With DFT (r2SCAN), we obtain for C2KO6Pb (C2/c) a mean Bader atomic volume of potassium of 19.2 Å^3, a mean Bader atomic volume of lead of 19.8 Å^3, a mean Bader atomic volume of carbon of 3.4 Å^3 and a mean Bader atomic volume of oxygen of 16.3 Å^3.